First-principles data

According to DFT-r2SCAN, interstitial H near the interface between nitrided SiO₂ and the polar faces of 4H-SiC (4.9 Å into the 4H-SiC from interface 1, the Si face, (0001), of 4H-SiC against nitrided SiO2, bonded to 1 C + 1 Si at charge +1, bonded to 4 Si at charge -1) (remark: one site in one model; a metastable level in HSE06; the same calculation in HSE06 missed its lab check) has a (+1/0) charge transition level above the VBM of 4H-SiC of 1.93 eV.